transition-state theory on rev-vdW-DF2//r²SCAN+rVV10 predicts that NH3 adsorbed on a full inhibitor layer of bis(dimethylamino)dimethylsilane (bound by SiMe2(NMe2)2 + H* → SiC4H12N* + C2H7N; 0.7 per nm²) on methylated amorphous SiO2 (a model of SiOCH), with 2.8 Si-CH3 and 1.4 OH per nm² (1.45 nm² cell) (remark: r2SCAN+rVV10 missed its lab check on layers' densities and losses; one patch of a glass that a learned potential made; the slab may have a lower form) has an activation energy for molecular desorption from the Arrhenius equation at 250 °C of 0.22 eV, a common logarithm of k_des in s⁻¹ for the molecularly adsorbed species leaving intact at 150 °C of 11.4, a common logarithm of k_des in s⁻¹ for the molecularly adsorbed species leaving intact at 250 °C of 11.9, a common logarithm of k_des in s⁻¹ for the molecularly adsorbed species leaving intact at 350 °C of 12.2 and a common logarithm of k_des in s⁻¹ for the molecularly adsorbed species leaving intact at 450 °C of 12.5.
transition-state theory on HSE06-D3(BJ)//r²SCAN+rVV10 gives tricarbonyl(trimethylenemethane)ruthenium adsorbed on a full inhibitor layer of hexafluoroacetylacetone (enol) (bound by Hhfac + NH2* → C5HO2F6* + NH3; 1.7 per nm²), less one molecule per cell, on amorphous Si3N4 surface with 4.3 NH2 nm⁻² and 4.3 NH nm⁻² (1.16 nm² cell) (remark: not checked against measurements; one patch of a glass that a learned potential made; the slab has a lower form; with estimated vibrations) an activation energy for molecular desorption from the Arrhenius equation at 250 °C of 0.71 eV, a common logarithm of k_des in s⁻¹ for the molecularly adsorbed species leaving intact at 150 °C of 9.1, a common logarithm of k_des in s⁻¹ for the molecularly adsorbed species leaving intact at 250 °C of 10.8 and a common logarithm of k_des in s⁻¹ for the molecularly adsorbed species leaving intact at 350 °C of 11.8.
transition-state theory on r²SCAN+rVV10 predicts that (cyclopentadienyl)tris(dimethylamido)hafnium adsorbed on a full inhibitor layer of hexanethiol (bound by HexSH → C6H13S* + ½ H2; 6.1 per nm²), less one molecule per cell, on clean W(110) surface (1.48 nm² cell) (remark: not checked against measurements; the reference layer relaxed to a lower form; with estimated vibrations) has an activation energy for molecular desorption from the Arrhenius equation at 250 °C of 0.66 eV, a base-10 logarithm of the Arrhenius A factor for non-dissociative desorption in s⁻¹ at 250 °C of 19.1, a common logarithm of k_des in s⁻¹ for the molecularly adsorbed species leaving intact at 150 °C of 11.2 and a common logarithm of k_des in s⁻¹ for the molecularly adsorbed species leaving intact at 250 °C of 12.7.